Formula, Symmetry, Functional, Result
MgAu12In3, #123, DFT-r2SCAN, interband ε2 (3 eV) 7.2; interband ε2 (5 eV) 4.7
AlTa4S8, #194, DFT-r2SCAN, interband ε2 (0.5 eV) 1.8; interband ε2 (0.75 eV) 0.57; interband ε2 (1 eV) 0.35; interband ε2 (1.25 eV) 1.2; interband ε2 (1.5 eV) 3.5; interband ε2 (2 eV) 1.5
SrPt2GaSi, #129, DFT-r2SCAN, interband ε2 (3 eV) 6.6; interband ε2 (5 eV) 4.8
TiNb3, #123, DFT-r2SCAN, interband ε2 (3 eV) 18; interband ε2 (5 eV) 14
ordered TaW0.2Mo0.8, #123, DFT-r2SCAN, interband ε2 (3 eV) 19; interband ε2 (5 eV) 19
Pu5Os3, #140, DFT-r2SCAN, interband ε2 (0.5 eV) 109; interband ε2 (0.75 eV) 73; interband ε2 (1 eV) 53; interband ε2 (1.25 eV) 43; interband ε2 (1.5 eV) 36; interband ε2 (2 eV) 28
Ca3Au2Bi2, #65, r2SCAN+rVV10, interband ε2 (3 eV) 10; interband ε2 (5 eV) 5.8
PrGeSi, #74, DFT-r2SCAN, interband ε2 (3 eV) 14; interband ε2 (5 eV) 10
Sc2Zn15In2, #166, DFT-r2SCAN, interband ε2 (0.5 eV) 61; interband ε2 (0.75 eV) 51; interband ε2 (1 eV) 48; interband ε2 (1.25 eV) 41; interband ε2 (1.5 eV) 38; interband ε2 (2 eV) 38
Pt3AgAu2, #164, DFT-r2SCAN, interband ε2 (0.5 eV) 50; interband ε2 (0.75 eV) 45; interband ε2 (1 eV) 32; interband ε2 (1.25 eV) 25; interband ε2 (1.5 eV) 21; interband ε2 (2 eV) 17
La2RhIr, #11, DFT-r2SCAN, interband ε2 (0.5 eV) 40; interband ε2 (0.75 eV) 41; interband ε2 (1 eV) 39; interband ε2 (1.25 eV) 38; interband ε2 (1.5 eV) 38; interband ε2 (2 eV) 27
Pd2Se, #15, DFT-r2SCAN, interband ε2 (0.5 eV) 69; interband ε2 (0.75 eV) 76; interband ε2 (1 eV) 54; interband ε2 (1.25 eV) 35; interband ε2 (1.5 eV) 26; interband ε2 (2 eV) 18
Ca2Cu4SnGe3, P-4m2, DFT-r2SCAN, interband ε2 (3 eV) 12; interband ε2 (5 eV) 6.7
Mg2ZnGa8, #123, DFT-r2SCAN, interband ε2 (0.5 eV) 176; interband ε2 (0.75 eV) 118; interband ε2 (1 eV) 67; interband ε2 (1.25 eV) 47; interband ε2 (1.5 eV) 43; interband ε2 (2 eV) 26
Sc5Mg2Ir2In, P4/mbm, DFT-r2SCAN, interband ε2 (0.5 eV) 101; interband ε2 (0.75 eV) 48; interband ε2 (1 eV) 26; interband ε2 (1.25 eV) 19; interband ε2 (1.5 eV) 17; interband ε2 (2 eV) 15
Sc3Rh4Sb, #166, DFT-r2SCAN, interband ε2 (3 eV) 9.1; interband ε2 (5 eV) 15
Hf4C3N, #221, DFT-r2SCAN, interband ε2 (3 eV) 8.5; interband ε2 (5 eV) 8.3
LaAuIn2, Cmcm, DFT-r2SCAN, interband ε2 (0.5 eV) 26; interband ε2 (0.75 eV) 31; interband ε2 (1 eV) 41; interband ε2 (1.25 eV) 38; interband ε2 (1.5 eV) 30; interband ε2 (2 eV) 26
YNi2Ir3, #191, DFT-r2SCAN, interband ε2 (3 eV) 16; interband ε2 (5 eV) 5.0
YTiZn2, P4/mmm, DFT-r2SCAN, interband ε2 (3 eV) 14; interband ε2 (5 eV) 6.1
La3Pt7Ga4, #12, DFT-r2SCAN, interband ε2 (0.5 eV) 66; interband ε2 (0.75 eV) 48; interband ε2 (1 eV) 33; interband ε2 (1.25 eV) 28; interband ε2 (1.5 eV) 23; interband ε2 (2 eV) 18
ZrGa2, #74, DFT-r2SCAN, interband ε2 (0.5 eV) 60; interband ε2 (0.75 eV) 45; interband ε2 (1 eV) 36; interband ε2 (1.25 eV) 31; interband ε2 (1.5 eV) 31; interband ε2 (2 eV) 24
BaPt2GaSn, P4/nmm, DFT-r2SCAN, interband ε2 (0.5 eV) 84; interband ε2 (0.75 eV) 49; interband ε2 (1 eV) 36; interband ε2 (1.25 eV) 21; interband ε2 (1.5 eV) 17; interband ε2 (2 eV) 14
BaMgAgGe2, I-4m2, DFT-r2SCAN, interband ε2 (0.5 eV) 11; interband ε2 (0.75 eV) 14; interband ε2 (1 eV) 11; interband ε2 (1.25 eV) 11; interband ε2 (1.5 eV) 18; interband ε2 (2 eV) 13
Y3Ni2PdIn3, #189, DFT-r2SCAN, interband ε2 (0.5 eV) 31; interband ε2 (0.75 eV) 33; interband ε2 (1 eV) 31; interband ε2 (1.25 eV) 21; interband ε2 (1.5 eV) 16; interband ε2 (2 eV) 17
Mg4In4Ga, #139, DFT-r2SCAN, interband ε2 (0.5 eV) 166; interband ε2 (0.75 eV) 85; interband ε2 (1 eV) 68; interband ε2 (1.25 eV) 55; interband ε2 (1.5 eV) 41; interband ε2 (2 eV) 24
Y3NiAl3Si2, #189, DFT-r2SCAN, interband ε2 (3 eV) 18; interband ε2 (5 eV) 8.3
Sr2PdAuIn4, #38, DFT-r2SCAN, interband ε2 (3 eV) 13; interband ε2 (5 eV) 4.0
YHf3Zr2N6, #12, DFT-r2SCAN, interband ε2 (3 eV) 1.6; interband ε2 (5 eV) 4.0
YAuGa, #44, DFT-r2SCAN, interband ε2 (3 eV) 11; interband ε2 (5 eV) 8.8
YSc3Al4, #51, DFT-r2SCAN, interband ε2 (0.5 eV) 34; interband ε2 (0.75 eV) 35; interband ε2 (1 eV) 31; interband ε2 (1.25 eV) 28; interband ε2 (1.5 eV) 27; interband ε2 (2 eV) 23
Np2AsN2, P-3m1, DFT-r2SCAN, interband ε2 (0.5 eV) 21; interband ε2 (0.75 eV) 17; interband ε2 (1 eV) 13; interband ε2 (1.25 eV) 9.5; interband ε2 (1.5 eV) 9.0; interband ε2 (2 eV) 16